Relaxed structures from a DFT study of La at the Σ5 (310)[001] symmetric tilt grain boundary in fcc Cu

They can include metastable forms and reference structures, such as a clean host or a free molecule. Learned potentials proposed many of the starting structures, and made any amorphous part.

A periodic cell (Cu159La), relaxed in r2SCAN with the first 24 atoms held:
160
Lattice="7.1513 5.6536 0 -7.1513 5.6536 0 0 0 23.2678" pbc="T T T"
Cu 0.894 0.896 0
Cu -4.469 4.713 0
Cu -0.894 4.713 0
Cu 2.682 4.714 0
Cu -2.682 6.549 0
Cu 0.894 6.549 0
Cu 4.47 6.549 0
Cu -0.894 10.367 0
Cu -2.681 3.13 1.147
Cu 0.894 3.131 1.147
Cu -2.682 8.784 1.147
Cu 0.894 8.784 1.147
Cu -0.894 1.404 1.563
Cu -4.469 7.059 1.563
Cu -0.894 7.058 1.563
Cu 2.682 7.058 1.563
Cu -0.894 1.404 21.704
Cu -4.469 7.059 21.704
Cu -0.894 7.058 21.704
Cu 2.682 7.058 21.704
Cu -2.681 3.13 22.12
Cu 0.894 3.131 22.12
Cu -2.682 8.784 22.12
Cu 0.894 8.784 22.12
Cu -6.254 5.356 2.085
Cu -2.683 5.355 2.087
Cu 0.891 5.355 2.085
Cu 4.469 5.356 2.081
Cu -4.467 3.696 2.689
Cu -0.895 3.697 2.689
Cu 2.678 3.696 2.686
Cu -0.889 9.349 2.685
Cu 0.892 1.951 3.273
Cu -2.683 7.602 3.276
Cu 0.895 7.605 3.273
Cu 4.47 7.603 3.271
Cu -4.466 5.927 3.809
Cu -0.895 5.927 3.809
Cu 2.679 5.928 3.802
Cu 6.261 5.927 3.803
Cu 4.47 4.234 4.336
Cu -2.681 4.235 4.367
Cu 0.887 4.237 4.362
Cu 0.903 9.89 4.362
Cu -0.9 2.536 4.941
Cu 2.678 2.534 4.937
Cu -0.887 8.189 4.936
Cu 2.692 8.19 4.94
Cu 0.893 0.835 5.503
Cu -2.68 6.483 5.512
Cu 0.898 6.488 5.5
Cu 4.471 6.481 5.497
Cu 2.694 4.791 6.036
Cu -0.901 10.445 6.036
Cu -4.456 4.8 6.067
Cu -0.903 4.8 6.067
Cu -2.681 3.101 6.633
Cu 0.882 3.099 6.61
Cu -2.679 8.758 6.581
Cu 0.908 8.752 6.609
Cu -0.915 1.385 7.187
Cu 2.708 7.039 7.187
Cu -4.468 7.059 7.189
Cu -0.889 7.058 7.187
Cu -6.273 5.352 7.717
Cu 0.914 5.353 7.715
Cu 4.472 5.331 7.761
Cu -2.679 5.374 7.804
Cu -4.452 3.669 8.309
Cu -0.906 3.67 8.309
Cu 2.679 3.689 8.279
Cu -0.884 9.339 8.278
Cu 0.852 1.931 8.825
Cu 0.942 7.587 8.825
Cu -2.678 7.673 8.832
Cu 4.473 7.554 8.891
Cu -4.508 5.952 9.448
Cu -0.846 5.956 9.447
Cu 2.704 5.907 9.487
Cu 6.24 5.903 9.487
Cu -2.678 4.143 10.035
Cu 0.859 4.305 9.959
Cu 0.936 9.961 9.961
Cu 4.472 4.208 10.091
Cu 2.471 2.611 10.427
Cu -0.674 8.267 10.431
Cu -0.865 2.443 10.468
Cu 2.66 8.1 10.471
Cu 0.949 0.903 11.631
Cu -4.552 4.593 11.632
Cu -0.801 4.59 11.631
Cu 2.633 4.767 11.63
Cu 0.846 6.559 11.646
Cu 4.472 6.553 11.632
La -2.677 6.723 11.635
Cu -0.839 10.422 11.633
Cu -0.862 2.442 12.796
Cu 2.475 2.616 12.839
Cu 2.663 8.098 12.798
Cu -0.682 8.27 12.842
Cu -2.675 4.139 13.226
Cu 4.473 4.212 13.177
Cu 0.859 4.307 13.305
Cu 0.938 9.957 13.302
Cu 2.704 5.904 13.78
Cu 6.245 5.903 13.782
Cu -4.509 5.952 13.818
Cu -0.85 5.951 13.816
Cu 0.855 1.933 14.44
Cu 0.942 7.585 14.438
Cu 4.476 7.552 14.373
Cu -2.678 7.676 14.436
Cu -4.45 3.667 14.955
Cu -0.905 3.669 14.956
Cu 2.679 3.688 14.991
Cu -0.883 9.342 14.991
Cu 4.473 5.332 15.505
Cu -6.27 5.352 15.55
Cu -2.678 5.373 15.461
Cu 0.915 5.353 15.549
Cu -0.913 1.387 16.079
Cu 2.709 7.039 16.077
Cu -4.468 7.056 16.078
Cu -0.889 7.056 16.076
Cu -2.678 3.102 16.634
Cu 0.885 3.099 16.657
Cu -2.678 8.759 16.686
Cu 0.911 8.751 16.655
Cu -4.456 4.799 17.2
Cu -0.903 4.799 17.2
Cu 2.694 4.793 17.231
Cu -0.901 10.446 17.231
Cu 0.894 0.835 17.765
Cu -2.679 6.482 17.752
Cu 0.9 6.488 17.764
Cu 4.473 6.482 17.769
Cu -0.899 2.537 18.327
Cu 2.679 2.533 18.329
Cu -0.887 8.187 18.329
Cu 2.692 8.189 18.326
Cu -2.68 4.235 18.9
Cu 0.888 4.237 18.905
Cu 4.472 4.236 18.931
Cu 0.904 9.89 18.904
Cu -4.467 5.926 19.457
Cu -0.895 5.928 19.457
Cu 2.68 5.928 19.464
Cu 6.262 5.928 19.465
Cu 0.894 1.951 19.994
Cu -2.68 7.603 19.99
Cu 0.896 7.606 19.993
Cu 4.471 7.604 19.996
Cu -4.467 3.695 20.579
Cu -0.896 3.697 20.58
Cu 2.678 3.695 20.581
Cu -0.89 9.349 20.581
Cu -6.254 5.356 21.183
Cu -2.68 5.356 21.179
Cu 0.893 5.357 21.181
Cu 4.471 5.357 21.185

A periodic cell (Cu159La), relaxed in r2SCAN with the first 24 atoms held:
160
Lattice="7.1513 5.6536 0 -7.1513 5.6536 0 0 0 23.2678" pbc="T T T"
Cu 0.894 0.896 0
Cu -4.469 4.713 0
Cu -0.894 4.713 0
Cu 2.682 4.714 0
Cu -2.682 6.549 0
Cu 0.894 6.549 0
Cu 4.47 6.549 0
Cu -0.894 10.367 0
Cu -2.681 3.13 1.147
Cu 0.894 3.131 1.147
Cu -2.682 8.784 1.147
Cu 0.894 8.784 1.147
Cu -0.894 1.404 1.563
Cu -4.469 7.059 1.563
Cu -0.894 7.058 1.563
Cu 2.682 7.058 1.563
Cu -0.894 1.404 21.704
Cu -4.469 7.059 21.704
Cu -0.894 7.058 21.704
Cu 2.682 7.058 21.704
Cu -2.681 3.13 22.12
Cu 0.894 3.131 22.12
Cu -2.682 8.784 22.12
Cu 0.894 8.784 22.12
Cu -6.248 5.387 2.093
Cu -2.676 5.384 2.092
Cu 0.892 5.385 2.093
Cu 4.472 5.385 2.094
Cu -4.465 3.75 2.682
Cu -0.89 3.743 2.685
Cu 2.686 3.749 2.696
Cu -0.89 9.407 2.689
Cu 0.913 2.021 3.293
Cu -2.672 7.681 3.295
Cu 0.886 7.68 3.285
Cu 4.474 7.68 3.28
Cu -4.444 6.016 3.825
Cu -0.9 6.012 3.828
Cu 2.677 6.024 3.809
Cu 6.273 6.019 3.812
Cu -2.67 4.335 4.375
Cu 0.886 4.345 4.369
Cu 4.481 4.35 4.383
Cu 0.913 10.008 4.373
Cu -0.873 2.651 4.957
Cu 2.708 2.664 4.979
Cu -0.889 8.332 4.973
Cu 2.676 8.329 4.951
Cu 0.944 0.978 5.538
Cu 0.858 6.644 5.521
Cu 4.479 6.652 5.499
Cu -2.651 6.644 5.56
Cu 2.659 4.974 6.026
Cu -0.912 4.947 6.106
Cu -4.414 4.979 6.095
Cu 6.297 4.986 6.056
Cu -2.652 3.27 6.629
Cu 0.892 3.3 6.619
Cu 0.902 8.993 6.647
Cu -2.648 8.948 6.687
Cu -0.822 1.567 7.237
Cu 2.63 7.242 7.173
Cu -4.353 7.281 7.291
Cu -0.925 7.312 7.3
Cu 4.461 5.549 7.652
Cu 0.797 5.575 7.753
Cu -6.118 5.654 7.826
Cu -2.615 5.612 7.851
Cu -4.388 3.931 8.324
Cu 2.693 4.018 8.278
Cu -0.841 9.766 8.351
Cu -0.965 3.835 8.507
Cu 4.469 7.683 8.714
Cu 1.031 2.318 8.797
Cu 0.856 7.906 8.838
Cu 2.487 6.194 9.481
Cu -0.656 6.141 9.724
Cu -0.461 0.749 9.8
Cu 0.978 4.463 9.954
Cu 4.593 5.34 10.016
La -2.643 8.128 10.002
Cu 0.926 10.078 9.958
Cu -2.772 4.724 10.09
Cu -4.839 6.319 10.061
Cu 2.898 8.311 10.389
Cu -1.842 2.509 10.82
Cu 0.821 2.546 11.182
Cu 0.621 8.189 11.218
Cu -0.848 4.509 11.626
Cu 2.772 4.532 11.552
Cu -0.929 10.161 11.608
Cu -4.537 4.525 11.772
Cu 0.923 6.082 12.079
Cu -6.306 6.11 12.189
Cu -2.704 6.115 12.183
Cu 4.476 6.286 12.205
Cu 2.727 2.191 12.663
Cu -1.046 7.846 12.789
Cu 2.647 7.881 12.756
Cu -0.848 2.227 12.917
Cu -2.666 3.876 13.247
Cu 0.957 3.929 13.277
Cu 4.445 3.955 13.253
Cu 0.811 9.563 13.323
Cu -0.891 5.631 13.845
Cu 2.68 5.663 13.844
Cu 6.231 5.645 13.89
Cu -4.489 5.659 13.905
Cu 0.867 7.336 14.387
Cu -2.729 7.354 14.435
Cu 0.936 1.708 14.455
Cu 4.443 7.372 14.463
Cu 2.692 3.425 14.975
Cu -0.88 3.45 15.021
Cu -0.938 9.071 14.997
Cu 2.664 9.081 14.967
Cu -6.277 5.133 15.55
Cu -2.686 5.123 15.529
Cu 0.901 5.135 15.534
Cu 4.448 5.138 15.547
Cu -0.898 1.21 16.109
Cu -0.904 6.842 16.088
Cu -4.471 6.851 16.136
Cu 2.66 6.859 16.105
Cu 0.877 8.563 16.647
Cu -2.694 2.921 16.674
Cu 0.903 2.92 16.678
Cu -2.695 8.567 16.677
Cu -4.48 4.625 17.221
Cu -0.897 4.636 17.235
Cu 2.674 4.635 17.229
Cu -0.908 10.29 17.226
Cu -6.267 6.341 17.784
Cu -2.682 6.334 17.78
Cu 0.882 6.342 17.779
Cu 4.46 6.346 17.781
Cu -0.898 2.413 18.341
Cu -0.901 8.062 18.336
Cu 2.668 8.063 18.338
Cu 2.678 2.412 18.355
Cu -2.689 4.128 18.914
Cu 0.891 4.131 18.918
Cu 4.465 4.131 18.916
Cu 0.885 9.779 18.905
Cu -4.474 5.839 19.468
Cu -0.899 5.842 19.475
Cu 2.677 5.842 19.471
Cu 6.251 5.843 19.471
Cu 0.89 1.881 20.003
Cu -2.683 7.534 20.002
Cu 0.889 7.536 20.002
Cu 4.464 7.537 19.999
Cu -4.474 3.644 20.575
Cu -0.898 3.644 20.576
Cu 2.68 3.647 20.581
Cu -0.896 9.298 20.576
Cu -6.26 5.328 21.184
Cu -2.686 5.327 21.188
Cu 0.891 5.329 21.188
Cu 4.468 5.329 21.187

A periodic cell (Cu160La), relaxed in r2SCAN with the first 24 atoms held:
161
Lattice="7.1513 5.6536 0 -7.1513 5.6536 0 0 0 23.2678" pbc="T T T"
Cu 0.894 0.896 0
Cu -4.469 4.713 0
Cu -0.894 4.713 0
Cu 2.682 4.714 0
Cu -2.682 6.549 0
Cu 0.894 6.549 0
Cu 4.47 6.549 0
Cu -0.894 10.367 0
Cu -2.681 3.13 1.147
Cu 0.894 3.131 1.147
Cu -2.682 8.784 1.147
Cu 0.894 8.784 1.147
Cu -0.894 1.404 1.563
Cu -4.469 7.059 1.563
Cu -0.894 7.058 1.563
Cu 2.682 7.058 1.563
Cu -0.894 1.404 21.704
Cu -4.469 7.059 21.704
Cu -0.894 7.058 21.704
Cu 2.682 7.058 21.704
Cu -2.681 3.13 22.12
Cu 0.894 3.131 22.12
Cu -2.682 8.784 22.12
Cu 0.894 8.784 22.12
Cu -6.259 5.342 2.074
Cu -2.68 5.341 2.073
Cu 0.897 5.34 2.076
Cu 4.469 5.34 2.075
Cu -4.469 3.67 2.678
Cu -0.89 3.67 2.678
Cu 2.683 3.669 2.68
Cu -0.896 9.324 2.679
Cu 0.893 1.915 3.256
Cu -2.681 7.568 3.256
Cu 0.895 7.563 3.258
Cu 4.469 7.563 3.259
Cu -4.469 5.884 3.776
Cu -0.891 5.88 3.784
Cu 2.682 5.875 3.792
Cu 6.256 5.879 3.785
Cu -2.675 4.175 4.33
Cu 0.898 4.176 4.344
Cu 4.467 4.176 4.344
Cu 0.89 9.828 4.33
Cu -0.891 2.465 4.91
Cu 2.683 2.468 4.914
Cu -0.895 8.118 4.91
Cu 2.683 8.114 4.907
Cu 0.898 0.755 5.46
Cu -2.684 6.409 5.461
Cu 0.895 6.402 5.476
Cu 4.472 6.402 5.476
Cu -4.467 4.703 5.981
Cu -0.892 4.704 6.014
Cu 2.683 4.703 6.039
Cu -0.892 10.357 6.013
Cu -2.678 2.994 6.565
Cu 0.899 2.994 6.585
Cu -2.683 8.648 6.586
Cu 0.894 8.647 6.567
Cu -0.879 1.282 7.137
Cu -4.467 6.933 7.146
Cu -0.903 6.937 7.141
Cu 2.686 6.942 7.144
Cu -6.23 5.233 7.671
Cu -2.702 5.235 7.67
Cu 0.882 5.23 7.712
Cu 4.486 5.23 7.713
Cu -0.903 3.532 8.236
Cu -4.465 3.553 8.21
Cu -0.879 9.187 8.236
Cu 2.686 3.524 8.265
Cu 0.906 1.787 8.824
Cu -2.687 7.44 8.827
Cu 0.88 7.473 8.797
Cu 4.493 7.472 8.795
Cu -0.958 5.76 9.368
Cu 2.686 5.755 9.354
Cu 6.331 5.76 9.366
Cu -4.466 5.772 9.453
Cu 0.84 4.01 9.939
Cu 4.529 4.01 9.941
Cu -2.707 4.136 9.903
Cu 0.929 9.789 9.903
Cu -0.864 2.32 10.415
Cu 2.685 2.297 10.41
Cu -0.914 7.974 10.414
Cu 2.688 7.973 10.351
Cu 0.809 6.21 11.022
Cu 4.566 6.21 11.019
Cu 2.684 4.484 11.397
Cu 0.963 0.81 11.531
Cu -2.744 6.466 11.53
Cu -0.949 4.637 11.586
Cu -0.829 10.286 11.585
Cu -4.465 4.589 11.687
Cu -2.743 2.802 11.89
Cu 0.969 8.452 11.889
Cu -0.611 2.477 12.769
Cu 2.686 2.476 12.751
Cu -1.161 8.125 12.768
Cu 0.964 4.241 13.137
Cu 4.412 4.234 13.138
La 2.695 6.573 13.24
Cu -2.598 4.556 13.373
Cu 0.821 10.207 13.372
Cu -0.711 6.021 13.725
Cu 6.085 6.022 13.723
Cu -4.466 5.993 13.78
Cu 0.955 1.955 14.438
Cu -2.73 7.605 14.434
Cu -2.462 2.304 14.47
Cu 0.688 7.955 14.469
Cu 2.688 3.75 14.923
Cu -4.463 3.778 14.923
Cu -0.711 3.841 14.948
Cu -1.066 9.494 14.948
Cu 0.961 5.523 15.501
Cu 4.413 5.522 15.501
Cu -6.282 5.427 15.579
Cu -2.645 5.426 15.58
Cu -0.863 1.476 16.088
Cu -4.463 7.081 16.115
Cu -0.915 7.132 16.089
Cu 2.686 7.238 16.121
Cu -2.644 3.203 16.692
Cu 0.937 3.17 16.653
Cu -2.716 8.826 16.653
Cu 0.867 8.858 16.692
Cu -4.466 4.844 17.234
Cu -0.854 4.861 17.227
Cu 2.685 4.887 17.187
Cu -0.925 10.513 17.227
Cu 0.893 0.883 17.787
Cu -2.672 6.538 17.789
Cu 0.902 6.563 17.768
Cu 4.467 6.561 17.766
Cu -0.872 2.589 18.337
Cu 2.684 2.588 18.341
Cu -0.908 8.244 18.337
Cu 2.685 8.262 18.376
Cu -2.669 4.281 18.927
Cu 0.912 4.283 18.909
Cu 4.457 4.282 18.91
Cu 0.889 9.936 18.928
Cu -4.466 5.961 19.469
Cu -0.88 5.963 19.466
Cu 2.684 5.966 19.461
Cu 6.249 5.963 19.464
Cu 0.899 1.98 20.002
Cu -2.682 7.634 20.002
Cu 0.891 7.637 19.997
Cu 4.476 7.639 19.997
Cu -4.468 3.734 20.614
Cu -0.884 3.72 20.59
Cu 2.682 3.722 20.593
Cu -0.901 9.374 20.591
Cu -6.264 5.371 21.185
Cu -2.672 5.371 21.184
Cu 0.899 5.369 21.185
Cu 4.467 5.37 21.186

A periodic cell (Cu159La), relaxed in r2SCAN with the first 24 atoms held:
160
Lattice="7.1513 5.6536 0 -7.1513 5.6536 0 0 0 23.2678" pbc="T T T"
Cu 0.894 0.896 0
Cu -4.469 4.713 0
Cu -0.894 4.713 0
Cu 2.682 4.714 0
Cu -2.682 6.549 0
Cu 0.894 6.549 0
Cu 4.47 6.549 0
Cu -0.894 10.367 0
Cu -2.681 3.13 1.147
Cu 0.894 3.131 1.147
Cu -2.682 8.784 1.147
Cu 0.894 8.784 1.147
Cu -0.894 1.404 1.563
Cu -4.469 7.059 1.563
Cu -0.894 7.058 1.563
Cu 2.682 7.058 1.563
Cu -0.894 1.404 21.704
Cu -4.469 7.059 21.704
Cu -0.894 7.058 21.704
Cu 2.682 7.058 21.704
Cu -2.681 3.13 22.12
Cu 0.894 3.131 22.12
Cu -2.682 8.784 22.12
Cu 0.894 8.784 22.12
Cu -6.257 5.324 2.074
Cu -2.681 5.324 2.073
Cu 0.893 5.324 2.074
Cu 4.469 5.321 2.078
Cu -4.47 3.639 2.681
Cu -0.892 3.639 2.683
Cu 2.683 3.635 2.688
Cu -0.893 9.29 2.687
Cu 4.469 7.521 3.236
Cu 0.899 1.871 3.257
Cu -2.682 7.523 3.258
Cu 0.89 7.525 3.257
Cu -4.465 5.827 3.79
Cu -0.896 5.827 3.792
Cu 2.676 5.822 3.79
Cu 6.264 5.823 3.789
Cu -2.68 4.107 4.336
Cu 0.891 4.112 4.343
Cu 4.471 4.106 4.349
Cu 0.899 9.766 4.341
Cu -0.906 2.386 4.892
Cu 2.691 2.394 4.92
Cu -0.901 8.047 4.919
Cu 2.697 8.039 4.892
Cu 4.471 6.317 5.438
Cu -6.249 6.316 5.468
Cu -2.682 6.319 5.473
Cu 0.885 6.317 5.468
Cu -4.449 4.586 6.028
Cu -0.912 4.586 6.029
Cu 2.681 4.604 6.032
Cu -0.889 10.257 6.03
Cu 0.869 2.882 6.548
Cu 0.922 8.537 6.546
Cu -2.681 2.854 6.596
Cu -2.681 8.553 6.627
Cu -0.897 1.187 7.113
Cu -4.451 6.822 7.13
Cu -0.909 6.824 7.131
Cu 2.691 6.844 7.114
Cu -2.68 5.026 7.697
Cu -6.216 5.073 7.67
Cu 0.855 5.072 7.667
Cu 4.472 5.146 7.679
Cu -0.912 3.341 8.34
Cu 2.639 3.393 8.265
Cu -0.845 9.05 8.264
Cu 2.702 8.999 8.341
Cu 0.927 1.719 8.759
Cu -2.679 7.232 8.833
Cu 0.866 7.372 8.758
Cu 4.471 7.302 8.932
Cu 2.53 5.683 9.248
Cu -4.457 5.528 9.275
Cu -0.9 5.523 9.272
Cu 6.415 5.687 9.252
Cu 0.958 3.892 10.207
Cu 0.833 9.547 10.217
Cu -2.682 3.872 10.329
Cu -0.811 2.102 10.493
La 4.474 3.97 10.472
Cu -4.591 7.54 10.482
Cu -0.766 7.534 10.482
Cu 2.601 7.751 10.49
Cu -4.536 5.129 11.581
Cu -0.815 5.125 11.578
Cu 2.427 5.385 11.64
Cu 6.515 5.386 11.644
Cu -2.676 6.823 11.96
Cu 4.473 6.935 11.966
Cu 0.961 1.371 12.141
Cu 0.836 7.029 12.142
Cu -0.905 2.917 12.709
Cu 2.693 2.992 12.68
Cu -0.897 8.647 12.675
Cu 2.705 8.574 12.705
Cu -2.675 4.552 13.161
Cu 0.87 4.556 13.263
Cu 4.475 4.69 13.282
Cu 0.928 10.211 13.261
Cu -4.44 6.274 13.762
Cu -0.913 6.276 13.761
Cu 2.671 6.301 13.831
Cu 6.278 6.301 13.833
Cu -2.675 7.955 14.301
Cu -2.677 2.268 14.364
Cu 0.907 2.291 14.407
Cu 0.893 7.946 14.405
Cu -4.444 3.96 14.936
Cu -0.91 3.961 14.938
Cu 2.694 3.976 14.939
Cu -0.896 9.629 14.938
Cu -6.233 5.634 15.491
Cu -2.677 5.638 15.456
Cu 0.882 5.635 15.492
Cu 4.475 5.652 15.537
Cu -4.447 7.311 16.043
Cu -0.906 7.311 16.044
Cu -0.889 1.657 16.084
Cu 2.686 7.311 16.083
Cu -2.678 3.326 16.635
Cu 0.901 3.334 16.638
Cu -2.677 8.979 16.618
Cu 0.895 8.988 16.636
Cu -4.457 5.003 17.186
Cu -0.9 5.003 17.186
Cu 2.681 5.005 17.192
Cu 6.265 5.006 17.191
Cu 0.909 1.018 17.744
Cu -2.678 6.668 17.737
Cu 0.886 6.67 17.744
Cu 4.472 6.676 17.773
Cu -0.888 2.701 18.329
Cu 2.688 2.698 18.316
Cu -0.896 8.353 18.317
Cu 2.679 8.356 18.328
Cu -2.68 4.37 18.897
Cu 0.895 4.372 18.895
Cu 4.472 4.371 18.887
Cu 0.896 10.027 18.894
Cu -4.465 6.036 19.447
Cu -0.896 6.036 19.447
Cu 2.678 6.036 19.449
Cu 6.263 6.036 19.449
Cu 0.898 2.04 19.985
Cu -2.679 7.693 19.981
Cu 0.893 7.693 19.985
Cu 4.471 7.697 19.991
Cu -4.471 3.768 20.592
Cu -0.892 3.768 20.592
Cu 2.683 3.765 20.586
Cu -0.894 9.418 20.588
Cu -6.256 5.394 21.176
Cu -2.68 5.394 21.176
Cu 0.895 5.393 21.175
Cu 4.471 5.392 21.171

A periodic cell (Cu159La), relaxed in r2SCAN with the first 24 atoms held:
160
Lattice="7.1513 5.6536 0 -7.1513 5.6536 0 0 0 23.2678" pbc="T T T"
Cu 0.894 0.896 0
Cu -4.469 4.713 0
Cu -0.894 4.713 0
Cu 2.682 4.714 0
Cu -2.682 6.549 0
Cu 0.894 6.549 0
Cu 4.47 6.549 0
Cu -0.894 10.367 0
Cu -2.681 3.13 1.147
Cu 0.894 3.131 1.147
Cu -2.682 8.784 1.147
Cu 0.894 8.784 1.147
Cu -0.894 1.404 1.563
Cu -4.469 7.059 1.563
Cu -0.894 7.058 1.563
Cu 2.682 7.058 1.563
Cu -0.894 1.404 21.704
Cu -4.469 7.059 21.704
Cu -0.894 7.058 21.704
Cu 2.682 7.058 21.704
Cu -2.681 3.13 22.12
Cu 0.894 3.131 22.12
Cu -2.682 8.784 22.12
Cu 0.894 8.784 22.12
Cu -6.248 5.361 2.075
Cu -2.673 5.36 2.088
Cu 0.886 5.36 2.088
Cu 4.462 5.36 2.076
Cu -4.465 3.704 2.682
Cu -0.893 3.701 2.684
Cu 2.677 3.705 2.683
Cu -0.894 9.364 2.675
Cu 0.899 1.962 3.264
Cu -2.677 7.616 3.272
Cu 0.89 7.616 3.272
Cu 4.464 7.615 3.264
Cu -4.452 5.939 3.798
Cu -0.894 5.931 3.819
Cu 2.666 5.939 3.797
Cu 6.258 5.948 3.774
Cu 4.462 4.261 4.338
Cu 0.903 9.917 4.337
Cu -2.673 4.239 4.368
Cu 0.886 4.239 4.37
Cu -0.892 2.551 4.932
Cu 2.686 2.551 4.934
Cu -0.892 8.214 4.921
Cu 2.681 8.205 4.933
Cu 0.907 0.86 5.469
Cu -2.673 6.5 5.508
Cu 0.887 6.5 5.507
Cu 4.459 6.513 5.471
Cu -4.448 4.818 6.044
Cu 2.662 4.818 6.043
Cu -0.891 10.504 5.992
Cu -0.893 4.785 6.084
Cu -2.696 3.101 6.645
Cu 0.91 3.101 6.646
Cu -2.682 8.812 6.565
Cu 0.896 8.812 6.564
Cu -0.892 1.434 7.152
Cu -4.461 7.07 7.182
Cu -0.891 7.067 7.165
Cu 2.678 7.071 7.18
Cu -6.223 5.435 7.691
Cu 4.439 5.436 7.689
Cu -2.678 5.345 7.774
Cu 0.893 5.346 7.774
Cu -0.892 9.439 8.213
Cu -0.89 3.6 8.334
Cu -4.483 3.738 8.317
Cu 2.699 3.738 8.314
Cu -2.651 7.673 8.721
Cu 0.871 7.676 8.72
Cu 0.985 1.96 8.949
Cu 4.381 7.616 8.949
Cu 6.258 6.029 9.338
Cu -0.891 5.815 9.396
Cu -4.286 6.017 9.569
Cu 2.503 6.016 9.571
Cu 4.442 4.56 9.937
Cu 0.924 10.218 9.941
Cu -2.713 4.197 10.133
Cu 0.931 4.19 10.133
Cu -0.895 2.48 10.493
Cu 2.916 2.589 10.465
Cu 2.457 8.243 10.468
La -0.889 8.254 10.862
Cu 1.127 1.139 11.517
Cu 4.24 6.788 11.528
Cu -0.889 4.75 11.626
Cu -4.621 4.684 11.681
Cu 2.838 4.683 11.68
Cu 6.261 5.449 11.655
Cu -2.863 6.332 11.964
Cu 1.077 6.334 11.986
Cu -0.889 2.391 12.792
Cu 2.784 2.489 12.808
Cu 2.586 8.146 12.81
Cu -2.713 4.111 13.187
Cu 0.935 4.108 13.187
Cu 4.634 4.197 13.257
Cu -0.882 7.956 13.313
Cu 0.739 9.855 13.256
Cu -0.891 5.715 13.823
Cu -4.542 5.849 13.806
Cu 2.765 5.849 13.806
Cu 6.259 5.92 13.961
Cu 0.932 1.906 14.384
Cu 4.44 7.563 14.384
Cu -2.786 7.489 14.487
Cu 1.012 7.49 14.496
Cu -4.487 3.636 14.975
Cu -0.89 3.561 14.961
Cu 2.708 3.633 14.973
Cu -0.889 9.357 15.135
Cu -2.694 5.26 15.506
Cu 0.917 5.26 15.506
Cu -6.239 5.326 15.572
Cu 4.459 5.326 15.572
Cu -0.891 1.364 16.131
Cu -4.492 6.994 16.121
Cu -0.891 6.993 16.05
Cu 2.716 6.994 16.123
Cu -2.683 3.047 16.663
Cu 0.904 3.046 16.662
Cu -2.695 8.708 16.689
Cu 0.914 8.709 16.692
Cu -0.891 4.748 17.191
Cu 2.678 4.748 17.236
Cu -4.461 4.75 17.238
Cu -0.892 10.434 17.29
Cu 0.896 0.802 17.806
Cu -2.672 6.442 17.754
Cu 0.889 6.444 17.753
Cu 4.473 6.455 17.808
Cu -0.891 2.512 18.348
Cu -0.892 8.152 18.326
Cu 2.683 2.502 18.354
Cu 2.685 8.156 18.355
Cu -2.673 4.21 18.91
Cu 0.889 4.21 18.91
Cu 4.465 4.208 18.931
Cu 0.9 9.862 18.932
Cu -4.46 5.905 19.472
Cu -0.892 5.902 19.454
Cu 2.674 5.905 19.47
Cu 6.26 5.914 19.494
Cu 0.897 1.938 20.009
Cu -2.675 7.583 19.995
Cu 0.888 7.583 19.995
Cu 4.47 7.592 20.01
Cu -4.465 3.686 20.588
Cu -0.894 3.688 20.588
Cu 2.678 3.686 20.587
Cu -0.894 9.336 20.584
Cu 4.466 5.349 21.19
Cu -6.253 5.35 21.191
Cu -2.675 5.35 21.185
Cu 0.89 5.351 21.185
